{"formula": "amorphous InGaZnO4 (a-InGaZnO4)", "case": "O atom (bonded to 1 In, 1 Ga and 1 Zn; to 1 In, 1 Ga and 2 Zn without the defect; 2.60 Å from the defect) at an O vacancy holding two H (charge +2; as one H on metal and a hydroxyl; the missing O was bonded to 1 In, 1 Ga and 1 Zn; nearest metals Zn at 1.9 Å, Ga at 2.0 Å, In at 2.5 Å, Ga at 2.7 Å and Ga at 3.1 Å)", "xc": "r2SCAN", "remark": "such values missed their lab check; a learned potential made the glass", "¹⁷O QCC (C_Q) [MHz]": 5.35, "EFG asymmetry parameter η": 0.29}